FSG (SiOF) with 7 at.% F (modeled as Si36F8O68), reaction Si-O + H2 → Si-H + H-O of one molecule with one Si-O bond, site selected as typical, Si–O distance 1.62 Å, first shell of 4 O for the attacked Si and 2 Si for the leaving O, Si–O–Si = 128° | r2SCAN on r2SCAN+rVV10 geometries (remark: barely checked against measurements; the glass is a bond-switching model; probably about 0.2 eV too low, to judge by coupled cluster on molecules; a higher saddle may lie on the way) | transition-state energy (relative to the free gas and the empty glass) 2.79 eV | activation barrier (from the molecule's lowest state beside the bond) 2.84 eV
9R Li (R-3m), r2SCAN structure | HSE06 hybrid DFT | mean Fermi velocity 9.89 ×10⁵ m/s
clean Si(001)-(2×1) surface, reaction AsH2C(CH3)3(g) → AsHC(CH3)3* + H* (dissociative adsorption; AsHC(CH3)3 goes to the Si atom and H to the Ge atom) at neighbouring atoms of two dimers in one row (bare Si and bare Ge), in-plane supercell area 2.36 nm² | r2SCAN+rVV10 (remark: a state with two lone dangling bonds may have a lower, spin-polarized form) | length of the new As-Si bond in the product 2.38 Å | length of the new H-Ge bond in the product 1.53 Å
gaseous GeCl3(NEtMe)⁺, doublet, cation of: trichloro(ethylmethylamino)germane | ωB97X-D3(BJ) (remark: the ion is at best metastable) | Ge-Cl distance (center to ligand) 2.086 Å | Ge-N distance 1.935 Å | Cl-Ge-Cl angle 114 degrees | smallest Cl-Ge-N angle 103 degrees | largest Cl-Ge-N angle 106 degrees